## PbWTe₃ in Pnma, #62
r²SCAN+rVV10 results
elongation of the equilibrium shape: 1.37
flatness of the equilibrium shape: 1.28
share of the equilibrium shape on its main form of face: 35 %
mean surface energy of the equilibrium shape: 0.38 J/m²
formation energy of a 5 nm particle: -0.037 eV per atom